DFT results

formula & space group & system & theory & CQ(⁶⁹Ga) [MHz] & net spin within the atom's Voronoi cell [electrons] \\
\hline
beta-gallium sesquioxide & C2/m & Zr-Ca pair (Zr_Ga–Ca_Ga), charge +1, spin 1/2, on the Ga site with 6 O at a mean 2.00 Å and the Ga site with 6 O at a mean 2.00 Å, about C1 symmetry, nucleus: Ga with 4 O at 1.80 to 1.91 Å, 1.91 Å from the atom with the most spin & DD-PBE0 on HSE06 geometries & 37.6 & -0.005 \\
α-gallium mononitride & - & Ag at an interstitial site (Ag_i), charge +2, spin 1/2, about Cs symmetry, nucleus: Ga with 4 N at 1.90 to 2.01 Å and 1 Ag at 2.57 Å, 2.01 Å from the atom with the most spin, mean of 2 alike & PBEsol on HSE06 geometries & -27.2 & -0.001 \\